- the reaction Mo(CH2CHCHCH2)3(g) + 2 (CH3)3CNH2(g) → Mo(s) + 2 CH3C(CH2)CH3(g) + 4 CH3CHCH2(g) + N2(g): r2SCAN+rVV10//rev-vdW-DF2 (remark: this method missed its lab check, putting depositions too far uphill) ΔE$_{el}$ for the reaction 0.73 eV, reaction free energy ΔG(T = 200 °C, p$_i$ = 1 bar for each gas) -3.28 eV, reaction free energy ΔG(T = 300 °C, p$_i$ = 1 bar for each gas) -4.04 eV, reaction free energy ΔG(T = 400 °C, p$_i$ = 1 bar for each gas) -4.80 eV
- reaction NiCp(NO)(g) + 5/2 N2H4(g) → Ni(s) + 5 HCN(g) + 5 H2(g) + NO(g): RPBE//rev-vdW-DF2 (remark: this method missed its lab check, putting depositions too far uphill) ΔE$_{el}$ for the reaction 5.47 eV, reaction free energy ΔG(T = 200 °C, p$_i$ = 1 bar for each gas) -1.10 eV, reaction free energy ΔG(T = 300 °C, p$_i$ = 1 bar for each gas) -2.17 eV, reaction free energy ΔG(T = 400 °C, p$_i$ = 1 bar for each gas) -3.25 eV
- reaction WOCl$_4$(g) + CO(g) → W(s) + CO$_2$(g) + 2 Cl$_2$(g): rev-vdW-DF2 (remark: this method missed its lab check, putting depositions too far uphill) ΔE$_{el}$ for the reaction 4.00 eV, reaction free energy ΔG(T = 200 °C, p$_i$ = 1 bar for each gas) 3.53 eV, reaction free energy ΔG(T = 300 °C, p$_i$ = 1 bar for each gas) 3.43 eV, reaction free energy ΔG(T = 400 °C, p$_i$ = 1 bar for each gas) 3.33 eV
- reaction Rh(hfac)(CO)2(g) + 7/8 O2(g) → Rh(s) + 5/4 CF4(g) + 23/4 CO(g) + HF(g), hfac: hexafluoroacetylacetonate: r2SCAN+rVV10//rev-vdW-DF2 (remark: this method missed its lab check, putting depositions too far uphill) ΔE$_{el}$ for the reaction 1.05 eV, reaction free energy ΔG(T = 200 °C, p$_i$ = 1 bar for each gas) -3.87 eV, reaction free energy ΔG(T = 300 °C, p$_i$ = 1 bar for each gas) -4.81 eV, reaction free energy ΔG(T = 400 °C, p$_i$ = 1 bar for each gas) -5.73 eV
- the reaction 2 Ru(Me-amd)2(CO)2(g) + 3 SiH4(g) → Ru2Si3(s) + 4 CH3NCCH2(g) + 2 C2H4(g) + 4 CO(g) + 4 H2(g) + 4 NH3(g), Me-amd: N,N'-dimethylacetamidinate: rev-vdW-DF2 (remark: this method missed its lab check, putting depositions too far uphill) ΔE$_{el}$ for the reaction 6.24 eV, reaction free energy ΔG(T = 200 °C, p$_i$ = 1 bar for each gas) -3.42 eV, reaction free energy ΔG(T = 300 °C, p$_i$ = 1 bar for each gas) -5.29 eV, reaction free energy ΔG(T = 400 °C, p$_i$ = 1 bar for each gas) -7.15 eV
- the reaction 10 Ti(CH3)Cl3(g) + Si2Cl6(g) + 5 H2(g) → TiSi2(s) + 9 TiCl4(g) + 10 CH4(g): r2SCAN+rVV10//rev-vdW-DF2 (remark: this method missed its lab check, putting depositions too far uphill) ΔE$_{el}$ for the reaction -10.97 eV, reaction free energy ΔG(T = 200 °C, p$_i$ = 1 bar for each gas) -10.68 eV, reaction free energy ΔG(T = 300 °C, p$_i$ = 1 bar for each gas) -10.81 eV, reaction free energy ΔG(T = 400 °C, p$_i$ = 1 bar for each gas) -10.89 eV
- reaction Cu(acac)2(g) → Cu(s) + 15/8 CH3CCH(g) + 2 CH2CO(g) + 3/8 CO2(g) + 5/4 H2O(g), acac: acetylacetonate: optB88-vdW//rev-vdW-DF2 (remark: this method missed its lab check, putting depositions too far uphill) ΔE$_{el}$ for the reaction 5.69 eV, reaction free energy ΔG(T = 200 °C, p$_i$ = 1 bar for each gas) 1.68 eV, reaction free energy ΔG(T = 300 °C, p$_i$ = 1 bar for each gas) 0.94 eV, reaction free energy ΔG(T = 400 °C, p$_i$ = 1 bar for each gas) 0.20 eV
- reaction Pt(CH3)3Cp(g) + CH3CH2I(g) + 2 H2(g) → Pt(s) + CpH(g) + C2H4(g) + 3 CH4(g) + HI(g): RPBE//rev-vdW-DF2 (remark: this method missed its lab check, putting depositions too far uphill) ΔE$_{el}$ for the reaction -2.62 eV, reaction free energy ΔG(T = 200 °C, p$_i$ = 1 bar for each gas) -3.83 eV, reaction free energy ΔG(T = 300 °C, p$_i$ = 1 bar for each gas) -4.09 eV, reaction free energy ΔG(T = 400 °C, p$_i$ = 1 bar for each gas) -4.34 eV
- reaction Ir(hfac)(CO)2(g) + 7 H2O(g) → Ir(s) + CF3CHO(g) + 5 CO2(g) + 11/2 H2(g) + 3 HF(g), hfac: hexafluoroacetylacetonate: rev-vdW-DF2 (remark: this method missed its lab check, putting depositions too far uphill) ΔE$_{el}$ for the reaction 0.55 eV, reaction free energy ΔG(T = 200 °C, p$_i$ = 1 bar for each gas) -4.48 eV, reaction free energy ΔG(T = 300 °C, p$_i$ = 1 bar for each gas) -5.29 eV, reaction free energy ΔG(T = 400 °C, p$_i$ = 1 bar for each gas) -6.11 eV
- the reaction 2 Ni(dmap)2(g) + SiH2I2(g) → Ni2Si(s) + 2 Hdmap(g) + 2 CH3N(CH3)CH2C(CH3)O(g) + H2(g) + I2(g), Hdmap: 1-dimethylamino-2-propanol, dmap: 1-dimethylamino-2-propoxide: rev-vdW-DF2 (remark: this method missed its lab check, putting depositions too far uphill) ΔE$_{el}$ for the reaction -0.24 eV, reaction free energy ΔG(T = 200 °C, p$_i$ = 1 bar for each gas) -3.28 eV, reaction free energy ΔG(T = 300 °C, p$_i$ = 1 bar for each gas) -3.87 eV, reaction free energy ΔG(T = 400 °C, p$_i$ = 1 bar for each gas) -4.45 eV
- conversion of one Ru(CH$_2$CHCHCH$_2$)(CO)$_3$(g) with 4 HCHO(g) to Ru(s), releasing 2 C$_2$H$_2$(g), 7 CO(g) and 5 H$_2$(g): optB88-vdW//rev-vdW-DF2 (remark: this method missed its lab check, putting depositions too far uphill) ΔE$_{el}$ for the reaction 8.31 eV, reaction free energy ΔG(T = 200 °C, p$_i$ = 1 bar for each gas) 1.22 eV, reaction free energy ΔG(T = 300 °C, p$_i$ = 1 bar for each gas) -0.01 eV, reaction free energy ΔG(T = 400 °C, p$_i$ = 1 bar for each gas) -1.24 eV
- reaction Co(iPr-amd)2(g) + CH3CH(CH3)OH(g) → Co(s) + 2 HiPr-amd(g) + CH3C(CH3)O(g), HiPr-amd: N,N'-diisopropylacetamidine, iPr-amd: N,N'-diisopropylacetamidinate: optB88-vdW//rev-vdW-DF2 (remark: this method missed its lab check, putting depositions too far uphill) ΔE$_{el}$ for the reaction -0.94 eV, reaction free energy ΔG(T = 200 °C, p$_i$ = 1 bar for each gas) -2.02 eV, reaction free energy ΔG(T = 300 °C, p$_i$ = 1 bar for each gas) -2.23 eV, reaction free energy ΔG(T = 400 °C, p$_i$ = 1 bar for each gas) -2.45 eV
- reaction Cu(hfac)(vtms)(g) + 2 Al(C2H5)3(g) → CuAl2(s) + vtms(g) + 3/5 CHCCHCCF2(g) + 6 C2H4(g) + 2 CO(g) + 1/2 H2(g) + 24/5 HF(g), hfac: hexafluoroacetylacetonate, vtms: vinyltrimethylsilane, SiC5H12: RPBE//rev-vdW-DF2 (remark: this method missed its lab check, putting depositions too far uphill) ΔE$_{el}$ for the reaction 5.18 eV, reaction free energy ΔG(T = 200 °C, p$_i$ = 1 bar for each gas) -4.06 eV, reaction free energy ΔG(T = 300 °C, p$_i$ = 1 bar for each gas) -5.80 eV, reaction free energy ΔG(T = 400 °C, p$_i$ = 1 bar for each gas) -7.53 eV